- amorphous HfO<sub>2</sub> surface with an OH density of 6.7 nm⁻², reaction O-H* + Hf(NO3)4 → O-Hf(NO3)3* + HNO3 at a full inhibitor layer of aniline (bound by aniline + OH* → C6H6N* + H2O; 4.2 per nm²), less one molecule per cell,, 1.19 nm² surface unit cell: rev-vdW-DF2//r²SCAN+rVV10 (remark: not checked against measurements; from a constrained structure, not a true saddle; one patch of a glass that a learned potential made) TS energy relative to separated reactants -0.06 eV, reaction barrier from the adsorbed state 0.56 eV, ΔE<sub>TS</sub> = E<sub>TS</sub>(with inhibitor) − E<sub>TS</sub>(without inhibitor), best site on each surface 1.08 eV
- clean Cu(111) surface, reaction C6H5S* + H2O → PhSH + OH* at a full inhibitor layer of benzenethiol (bound by PhSH → C6H5S* + ½ H2; 5.4 per nm²), 1.48 nm² surface unit cell: RPBE//r²SCAN+rVV10 (remark: r2SCAN+rVV10 missed its lab check on layers' densities and losses) TS energy relative to separated reactants 1.19 eV, ΔE, separated reactants → adsorbed products 0.74 eV, reaction energy between isolated reactants and isolated products -1.59 eV, energy required to desorb the gaseous product -2.33 eV
- bare TiN(100) surface, reaction MoCl5 → MoCl4* + Cl* at a full inhibitor layer of pentanenitrile (bound by BuCN → C5H8N* + ½ H2; 2.8 per nm²), less one molecule per cell,, 1.78 nm² surface unit cell: rev-vdW-DF2//r²SCAN+rVV10 (remark: not checked against measurements; an unconfirmed saddle; its electronic state is in doubt) TS energy relative to separated reactants -4.37 eV, reaction barrier from the adsorbed state 0.44 eV, ΔE<sub>TS</sub> = E<sub>TS</sub>(with inhibitor) − E<sub>TS</sub>(without inhibitor), best site on each surface 0.46 eV
- clean Ru(0001) surface, reaction Hf(NMe2)4 → C8H23HfN4* + H* (by C-H scission; Hf(NMe2)4 = tetrakis(dimethylamido)hafnium) at a full inhibitor layer of CF3C2H4SH (bound by CF3C2H4SH → C3H4SF3* + ½ H2; 5.7 per nm²), less one molecule per cell,, 1.57 nm² surface unit cell: rev-vdW-DF2//r²SCAN+rVV10 (remark: not checked against measurements; an unconfirmed saddle; the reference layer relaxed to a lower form) TS energy relative to separated reactants 1.57 eV, reaction barrier from the adsorbed state 2.00 eV, ΔE<sub>TS</sub> = E<sub>TS</sub>(with inhibitor) − E<sub>TS</sub>(without inhibitor), best site on each surface 4.40 eV